Calculated properties

Within r2SCAN's harmonic phonons, and in part a learned potential's expansion of a structure that it relaxed and DFT didn't, AcTaO₄ in #88 is found to have a zero-point renormalisation (ZPR) of the bandgap using r2SCAN phonons of -659 meV, an E_g(300 K) − E_g(static) with r2SCAN phonons of -944 meV and a dE_g/dT near 300 K (r2SCAN phonons) of -1.546 meV/K.

Within r2SCAN's harmonic phonons, and in part a learned potential's expansion of a structure that it relaxed and DFT didn't, wurtzite ZnS in #186 is found to have a zero-point renormalisation (ZPR) of the bandgap using r2SCAN phonons of -130 meV, an E_g(300 K) − E_g(static) with r2SCAN phonons of -241 meV and a dE_g/dT near 300 K (r2SCAN phonons) of -0.569 meV/K.